DFT results

According to PBEsol+DMFT, RhAl₅ (P4/mmm) has a largest lasting magnetic moment of any d shell in the paramagnetic regime of 0.051 Bohr magnetons, a highest instantaneous on-site magnetic moment of the d electrons of 1.097 Bohr magnetons and a quasiparticle mass enhancement of 1.017. According to PBEsol+DMFT, LaCuO3 (R-3c) has a largest lasting magnetic moment of any d shell in the paramagnetic regime of 0.102 Bohr magnetons, a highest instantaneous on-site magnetic moment of the d electrons of 0.941 Bohr magnetons and a quasiparticle mass enhancement of 1.317. According to PBEsol+DMFT, IrCo₄Ni₂ (R3m) (-1% biaxial strain in the (0001) plane) has a largest lasting magnetic moment of any d shell in the paramagnetic regime of 0.948 Bohr magnetons, a highest instantaneous on-site magnetic moment of the d electrons of 1.667 Bohr magnetons and a quasiparticle mass enhancement of 2.276. According to PBEsol+DMFT, Ni₉BiSb₂O₃ (P3̄m1) (+3.6% shear strain between [0001] and [1-100]) has a largest lasting magnetic moment of any d shell in the paramagnetic regime of 0.366 Bohr magnetons, a highest instantaneous on-site magnetic moment of the d electrons of 1.043 Bohr magnetons and a quasiparticle mass enhancement of 2.556. At the PBEsol+DMFT level, Ca₃CoC₄ (C2/m) shows a largest lasting magnetic moment of any d shell in the paramagnetic regime of 0.425 Bohr magnetons, a highest instantaneous on-site magnetic moment of the d electrons of 1.374 Bohr magnetons and a quasiparticle mass enhancement of 1.802. According to PBEsol+DMFT, Mn₂GeBr₆ (C2/m) has a largest lasting magnetic moment of any d shell in the paramagnetic regime of 4.870 Bohr magnetons and a highest instantaneous on-site magnetic moment of the d electrons of 4.883 Bohr magnetons. According to PBEsol+DMFT, Mn₂CoAl (F4̄3m) (+1.5% biaxial strain in the (110) plane, other dimensions held) has a largest lasting magnetic moment of any d shell in the paramagnetic regime of 3.298 Bohr magnetons and a highest instantaneous on-site magnetic moment of the d electrons of 3.520 Bohr magnetons. According to PBEsol+DMFT, Co2Ag3Ir3 (Amm2) has a largest lasting magnetic moment of any d shell in the paramagnetic regime of 0.783 Bohr magnetons, a highest instantaneous on-site magnetic moment of the d electrons of 1.644 Bohr magnetons and a quasiparticle mass enhancement of 1.645. According to PBEsol+DMFT, NbPtS₂Se₂ (R3m) (at 3 GPa) has a largest lasting magnetic moment of any d shell in the paramagnetic regime of 0.148 Bohr magnetons, a highest instantaneous on-site magnetic moment of the d electrons of 1.706 Bohr magnetons and a quasiparticle mass enhancement of 1.078. At the PBEsol+DMFT level, Hf₄NbN₄ (I4/m) (at 5 GPa) shows a largest lasting magnetic moment of any d shell in the paramagnetic regime of 0.115 Bohr magnetons, a highest instantaneous on-site magnetic moment of the d electrons of 1.661 Bohr magnetons and a quasiparticle mass enhancement of 1.047. According to PBEsol+DMFT, Sr₂CaRuO₆ (I4/m) (-2.4% biaxial strain in the (001) plane) has a largest lasting magnetic moment of any d shell in the paramagnetic regime of 1.438 Bohr magnetons and a highest instantaneous on-site magnetic moment of the d electrons of 2.084 Bohr magnetons. At the PBEsol+DMFT level, NbCo6Ti5 (Cmmm) (at 8 GPa) shows a largest lasting magnetic moment of any d shell in the paramagnetic regime of 0.510 Bohr magnetons, a highest instantaneous on-site magnetic moment of the d electrons of 1.762 Bohr magnetons and a quasiparticle mass enhancement of 1.676.